compound & symmetry & case & method & remark & result \\
\hline
Mg5STe2Se2 & Cm & - & PET-MAD-S 1.6 (machine-learned potential) & - & formation energy per atom -1.3 eV atom⁻¹ \\
Ag15Pd & P-6m2 & neutral Pd(i), 32-atom supercell, Ag-rich conditions & rMS-RPBEl & doubtful: it includes the strain energy of another functional's geometry & defect formation enthalpy ΔHf 3.3 eV \\
Sn4AuSb3 & Pmn2_1 & neutral Vac(Sn) (site 2 of 3), calculated in a cell of 32 atoms & HSE & doubtful: a label or description may not fit the structure that was computed & DOS within ~0.4 eV of EF 0.278 states/eV per atom \\
c-Zr3N4 & I-43d & K substituting for Zr, 1 in 12 & GGA-PBEsol & - & substitution energy E_sub 7.1 eV \\